Calculated properties

Compound  System  Theory  Remark  E_ads − E_ads(clean surface), positive if weaker [eV]
adsorbed SiH3SiH2 on Mo(321) with preadsorbed Br at 6.3 atoms/nm²  slab area 1.11 × 10⁻¹⁴ cm² per cell  r2SCAN+rVV10//rev-vdW-DF2  the same calculation in rev-vdW-DF2 missed its lab check on clean surfaces; the layer rearranges into a higher form than its reference, and a lower one may exist; an adsorbate has partly split; an adsorbed state may be short-lived  1.90